Computed values

crystal  space group  theory  mean electron mass [m_e]
PrOBr  P4/nmm  DFT-r2SCAN  0.95
sulphohalite (Na6S2O8ClF)  -  DFT-r2SCAN  0.56
LiTiO5As  Pnma  DFT-r2SCAN  8.70
PdK2F4  C2/m  DFT-r2SCAN  6.90
FrBiSe2O8  R-3  DFT-r2SCAN  0.68
LaFe3B4O12  R32  r²SCAN+U  44.00
PuAg2Cl6  P2_1/c  r²SCAN+rVV10  21.00
U3PtTl2O12  R-3m  DFT-r2SCAN  19.00
Y2CF2  P-3m1  DFT-r2SCAN  0.59
ZnAgKBr4  P2_1/m  r²SCAN+rVV10  0.33
C2H6O6S2Zn  Cc  r²SCAN+rVV10  1.30
NpHgTlBr6  P312  r²SCAN+rVV10  1.10
DyPmK2S4  P2/m  r²SCAN+rVV10  0.59
CrOHF  P2_12_12_1  r²SCAN+U  8.70
Na4Er3InO8  R-3m  DFT-r2SCAN  0.38
CuGd2RbS4  Cmcm  DFT-r2SCAN  0.79
TlCsSbF5  Cmcm  DFT-r2SCAN  0.87
YO  Pmmn  DFT-r2SCAN  3.20
TlFr2As  Amm2  r²SCAN+rVV10  0.57
HfNiBr6  P-31c  r²SCAN+U+rVV10  38.00
Mg2BaP2  Fddd  r²SCAN+rVV10  0.34
half-Heusler TiIrAs  F-43m  DFT-r2SCAN  0.45
RuRhBa2O6  C2/m  DFT-r2SCAN  7.90
double perovskite ReLa2LiO6  -  DFT-r2SCAN  10.00
Co5Sr6O15  C2  r²SCAN+U  35.00
Cs2N3Br  P4/mbm  r²SCAN+rVV10  0.70
PtSnSe4  P2/m  r²SCAN+rVV10  0.59
RbYbO2  R-3m  DFT-r2SCAN  14.00
C31H41ClCuN5O  P1  r²SCAN+rVV10  28.00
Sn2InNa2Cl7  Imm2  r²SCAN+rVV10  0.45
BaAgAs  I41md  r²SCAN+rVV10  0.08
C4H18Ca2Cl4O8  P21/c  r²SCAN+rVV10  0.78